Calculated properties

Crystal & Symmetry & System & Theory & Remark & Result \\
\hline
diamond cubic Si & - & Sc_i, overall spin moment 1 μB when the defect charge is +2, 2 μB when it is +1 & HISS & the spin is unsure; such barriers missed their lab check, and real ones can be far lower & Marcus barrier height for electron trapping at the defect with charge +2 1.23 eV; Marcus barrier for hole capture in charge state +1 1.92 eV \\
HfZrO4 & Pc & V_Zr, overall spin moment 1 μB when the defect charge is -1, 0 μB when it is -2 & r²SCAN & from an extrapolated curve; such barriers missed their lab check, and real ones can be far lower & Marcus barrier height for electron trapping at the defect with charge -1 0.93 eV \\
wurtzite GaN & - & Ir_i, spin-polarized, total moment 0 μB at charge state +3 and 1 μB at charge state +2, not the lowest-energy structure but a metastable one at charge state +2 & HSE06 & one charge is never the lowest (negative U); the carrier changes its orbital on the way; such barriers missed their lab check, and real ones can be far lower & Marcus barrier height for electron trapping at the defect with charge +3 0.05 eV; classical thermal barrier for hole capture from the 1D configuration-coordinate model, starting charge state +2 0.08 eV; Marcus barrier for hole capture in charge state +2 0.09 eV \\
beta-Si3N4 & - & Os_Si, overall spin moment 0 μB when the defect charge is -2, 1 μB when it is -3 & HISS & one charge is never the lowest (negative U); the spin is unsure; such barriers missed their lab check, and real ones can be far lower & Marcus barrier height for electron trapping at the defect with charge -2 0.14 eV \\
beta-Ga2O3 & C2/m & As_O, oxygen site having 3 gallium neighbours, mean distance 1.87 Å, excess of spin-up over spin-down worth 0 μB at charge +1 and 1 μB at charge 0, charge 0 relaxed to a metastable form & r²SCAN & one charge is never the lowest (negative U); the host also self-traps holes; from an extrapolated curve; such barriers missed their lab check, and real ones can be far lower & Marcus barrier for hole capture in charge state 0 0.23 eV \\
α-quartz SiO2 & - & Fe_Si, overall spin moment 3 μB when the defect charge is +1, 4 μB when it is 0 & DD-r2SCAN & the carrier changes its orbital on the way; such barriers missed their lab check, and real ones can be far lower & Marcus barrier for hole capture in charge state 0 0.09 eV \\
4H-SiC & P6_3mc & Si_i, spin-polarized, total moment 0 μB at charge state +4 and 1 μB at charge state +3, not the lowest-energy structure but a metastable one at charge state +3 & DD-r2SCAN & one charge is never the lowest (negative U); an unsure charge correction; such barriers missed their lab check, and real ones can be far lower & Marcus barrier height for electron trapping at the defect with charge +4 1.07 eV; classical thermal barrier for hole capture from the 1D configuration-coordinate model, starting charge state +3 0.88 eV; Marcus barrier for hole capture in charge state +3 1.82 eV \\
monoclinic HfO2 & P21/c & Nb on Hf's site next to a vacancy of O, on the O site with 3 Hf neighbours at a mean 2.08 Å, net spin 0 μB at charge +3 and 1 μB at charge +2 & DD-r2SCAN & the pair isn't bound at some charges; such barriers missed their lab check, and real ones can be far lower & Marcus barrier height for electron trapping at the defect with charge +3 0.87 eV \\
zinc-blende SiGe & - & V_Si-V_Si, ordered compound, not a random alloy, M_tot(q = +1) = 1 μB, M_tot(q = 0) = 0 μB & r²SCAN & the same atoms are lower as another defect; it has rearranged away from the named sites; the spin is unsure; may be a broken-symmetry spin state; one charge would lose its carrier to a band; such barriers missed their lab check, and real ones can be far lower & Marcus barrier for hole capture in charge state 0 0.05 eV \\
diamond-cubic Ge & Fd-3m & Co_Ge, overall spin moment 1 μB when the defect charge is 0, 2 μB when it is -1 & DD-r2SCAN & may be a broken-symmetry spin state; depends on the cell's size; such barriers missed their lab check, and real ones can be far lower & Marcus barrier height for electron trapping at the defect with charge 0 2.04 eV; Marcus barrier for hole capture in charge state -1 0.20 eV \\
monoclinic ZrO2 & P21/c & Hg on Zr's site, net spin 1 μB at charge +1 and 0 μB at charge 0, in a metastable form at charge +1 & DD-r2SCAN & the host also self-traps holes; such barriers missed their lab check, and real ones can be far lower & Marcus barrier for hole capture in charge state 0 0.03 eV \\
InGaZnO4 & P2/m & Rh_Ga, ordered cation arrangement, net magnetization 0 μB (q = +2), 1 μB (q = +1) & HISS & such barriers missed their lab check, and real ones can be far lower & Marcus barrier height for electron trapping at the defect with charge +2 0.72 eV; classical thermal barrier for hole capture from the 1D configuration-coordinate model, starting charge state +1 0.03 eV; Marcus barrier for hole capture in charge state +1 0.04 eV \\